Within r²SCAN+rVV10, AlB3N4 (Imm2) is found to have a theoretical direct band gap of 3.299 eV.
Within PET-MAD-S 1.6 (machine-learned potential), Pb2HfTiO6 (Pmm2) ((100) in-plane biaxial strain of -1.2%) is found to have an average volume per atom of 13.5 Å^3/atom.
Fe2Co6NiSi3 (I4/mmm) (-1% uniaxial deformation along [100]) was studied in vdW-DF-cx, where its total magnetic moment per atom equals 0.99 μB per atom.
Within LAK, Pb2ZrTiO6 (PZT 50/50) (P4/mmm) (input space group Pmmm, No. 47) is found to have a theoretical direct band gap of 2.209 eV.